Simulation summary

At the PBEsol level, monoclinic MgCd2ZnO4 in No. 8 shows a density of 5.621 g/cm³, a mean distance to the nearest neighbour of 2.021 Å, a lattice constant a of 12.69 Å, a lattice constant b of 3.394 Å, a lattice constant c of 5.849 Å and a β of the conventional cell of 117.4 °.